With r²SCAN+rVV10, we obtain for Ir_Pt in free-standing monolayer 1T-PtSe2 (remark: such values missed their lab check) a transition level above valence band (+1/0) of -0.24 eV, a transition level below conduction band (+1/0) of 1.81 eV, a transition level relative to the vacuum level (+1/0) of -6.19 eV, a transition level above valence band (0/-1) of 0.57 eV, a transition level below conduction band (0/-1) of 1.00 eV and a transition level relative to the vacuum level (0/-1) of -5.38 eV.

With HSE06, we obtain for interstitial O next to interstitial O in beta-Si3N4 (space group P63/m) (charge -1, spin 1/2, about C1 symmetry, nucleus: N with 1 N at 1.36 Å and 2 Si at 1.73 to 1.75 Å, 1.36 Å from the atom with the most spin) (remark: the sign means little, as η is near 1) a quadrupole coupling eQVzz/h of ¹⁴N of -4.71 MHz and a field-gradient asymmetry η of 0.91.

Calculations on a single fluorine adatom on the clean (100) surface of silicon with a p(2×2) buckled-dimer reconstruction with transition-state theory on r²SCAN+rVV10 (remark: this method missed its lab check on barriers; may depend on the cell and k-mesh; the prefactor is assumed, and may be tenfold off) yield a rate per path of hopping in the easiest direction (25 °C) of 3.9e-20 s⁻¹, a rate per path of hopping in the easiest direction (100 °C) of 1.5e-13 s⁻¹, a rate per path of hopping in the easiest direction (250 °C) of 4.8e-06 s⁻¹ and a rate per path of hopping in the easiest direction (400 °C) of 0.077 s⁻¹.

Calculations on the oxygen vacancy in m-zirconium(IV) oxide (3-coordinate O site, mean O–Zr bond length 2.09 Å, spin-only moments 1 μB (charge +1) and 0 μB (charge 0), charge 0 in a higher-lying local minimum) with HISS + one-dimensional multiphonon theory with HSE06 coupling (remark: other routes probably dominate; such values missed their lab check badly, and real capture can be far faster) yield a direct multiphonon capture cross-section at 300 K (electron capture at charge +1) of 3.3e-15 cm².

With rev-vdW-DF2 on r²SCAN+rVV10 geometries, we obtain for the reaction Si-Si + H2 → Si-H + H-Si of one molecule with one Si-Si bond in a-Si:H with 10 at.% H (H12Si108 model) (3-bond average, typical sites) (remark: the same calculation in r2SCAN+rVV10 missed its lab check on reaction energies; a learned potential made the glass; some cells of the glass have a lower form) a reaction energy (from the free gas and the empty glass, negative if favourable) of 0.88 eV.

Calculations on the gas-phase electron-impact dissociative ionization BH2(NH2) + e⁻ → H⁺ + BH(NH2) + 2e⁻ with ωB97M-V//ωB97X-D3(BJ) (remark: not checked against measurements) yield a thermochemical threshold energy at 0 K of 18.01 eV.

With r²SCAN+rVV10, we obtain for the 180° (010) wall between ferroelectric domains of Pca21 orthorhombic Zr0.75Hf0.25O2 (with the tetragonal pattern kept and the polar layers shifted by half a cell, cations ordered with one Hf in each 12-atom cell) (remark: not checked against measurements) a computed band gap (of a single domain, on the supercell's k-mesh) of 4.48 eV, a computed band gap (with the walls, on the supercell's k-mesh) of 4.35 eV, a valence band edge relative to a single domain's of 0.11 eV and a conduction band edge relative to a single domain's of -0.01 eV.

Calculations on an O vacancy (charge +1; the missing O was bonded to 1 In, 2 Ga and 1 Zn; nearest metals Ga at 2.0 Å, In at 2.4 Å, Ga at 2.5 Å, Ga at 2.8 Å and Zn at 2.9 Å) in InGaZnO4 in the amorphous state with HSE06 (remark: not checked against measurements; a learned potential made the glass; it may ionize in a larger cell) yield an energy relative to the mean of the two neighbouring charge states (positive if this form is never stable) of 0.59 eV.